First-principles data

Crystal	Case	Theory	Remark	Result
(001) face of silicon (2×1 structure, rest of the surface covered with H)	band of the umbrella of GeH3 bonded to Ge (one mode per cell) at the reacting site after the step GeH4(g) → GeH3* + H* (at the two atoms of one dimer (bare Ge and bare Ge)), A_cell = 2.4 nm²	rev-vdW-DF2	not checked against measurements; the product may have lower forms	IIR per cell (E ⊥ surface) 110 km/mol
α-cristobalite SiO₂(101) slab bearing 4.9 single silanols (≡Si-OH) per square nanometer of surface	band of the twist of CH2 bonded to C and Si (mixed with the rock of CH3 bonded to C; the higher in wavenumber of 2 such; one mode per cell) at the reacting site after the step O-H* + Si(nPr)Cl3 → O-Si(nPr)Cl2* + HCl, A_cell = 1.6 nm²	DFT-PBEsol	not checked against measurements; the product may have lower forms; rough, from few k-points	per-cell infrared absorption intensity summed over x and y in the surface plane 0.9 km/mol
β-Si3N4(0001) with 6.0 NH2 and 6.0 NH per nm²	band of the antisymmetric N-H stretch of NH2 bonded to Hf (one mode per cell) at the reacting site after the step N-HfCl3* + NH3 → N-HfCl2(NH2)* + HCl (earlier: HfCl4 binds at N-H and loses Cl as HCl), 1.5 nm² cell	DFT-PBEsol	not checked against measurements; the product may have lower forms; rough, from few k-points	per-cell infrared absorption intensity summed over x and y in the surface plane 0.4 km/mol
(0001)-oriented α-Al₂O₃ with a hydroxylated surface (15.3 bridging OH sites/nm²)	band of the antisymmetric Al-O stretch of OH bonded to two Al (mixed with the skeletal bend at Al bonded to six O; bend of OH bonded to two Al; one mode per cell) at the reacting site after the step O-H* + O-HfCl3* → (O)2HfCl2* + HCl (earlier: HfCl4 binds at O-H and loses Cl as HCl), A_cell = 1.4 nm²	r²SCAN+rVV10	not checked against measurements; the product may have lower forms; less sure, as it couples to atoms that were held	IIR per cell (E ⊥ surface) 4.5 km/mol
AlN(10-10) surface with each top-layer Al capped by one NH₂ and each top-layer N by one H	band of the Mo-O stretch of O bonded to Mo (mixed with the bend of NH bonded to Al and Mo; the higher in wavenumber of 2 such; one mode per cell) at the reacting site after the step N-H* + MoO2Cl2 → N-MoO2Cl* + HCl, A_cell = 0.9 nm²	rev-vdW-DF2	not checked against measurements; the product may have lower forms	IIR per cell (E ⊥ surface) 1.3 km/mol
otherwise H-covered Ge(110)	band of the Ge-H stretch of GeH bonded to three Ge (2 modes per cell) at the reacting site before the step GeH3* → GeH* + H2(g) (at two bonded surface atoms (Ge-GeH3 and Ge-H)), 1.4 nm² cell	rev-vdW-DF2	not checked against measurements	IIR per cell (E ⊥ surface) 21 km/mol
hydroxylated (-111) surface of monoclinic HfO₂ with 2.3 terminal OH/nm² and 2.3 bridging OH/nm²	band of the skeletal bend at C bonded to two C and N (mixed with the Hf-N stretch of NH bonded to C and Hf; skeletal bend at Hf bonded to N and six O; the 4th highest in wavenumber of 4 such; one mode per cell) at the reacting site after the step OH* + aniline → NHPh* + H2O, A_cell = 1.3 nm²	DFT-PBEsol	not checked against measurements; the product may have lower forms; less sure, as it couples to atoms that were held	IIR per cell (E ⊥ surface) 4.0 km/mol